DFT-r2SCAN gives Pt3AuZn8 (I4/mmm, No. 139) a plasma energy ħω_p of 6.81 eV, a root-mean-square Fermi velocity of 10.3 ×10⁵ m/s, a bulk resistivity × electron mean free path of 12.1 ×10⁻¹⁶ Ω m², a lowest plasma frequency ωp of 6.81 eV, a Drude plasma energy (maximum over directions) of 6.82 eV and a ρλ product along the best axis of 11.8 ×10⁻¹⁶ Ω m².